DFT results

InAl₃As₄ (P4̄3m), Ba_Al defect, an ordered alloy by DD-RSH-CAM → nearest-neighbour Ba–As distance, charge state -1 3.00 Å, distance of the Ba atom from the lattice site, charge -1 0.63 Å